DFT results

B2PN (space group I-42d) | DFT (r2SCAN) | transverse speed of sound in a polycrystal 8.575 km/s | elastic Debye temperature 1366 K
OsTeSe (space group Pmn2_1), in the FeTeSe lattice | r2SCAN50 | theoretical band gap 3.35 eV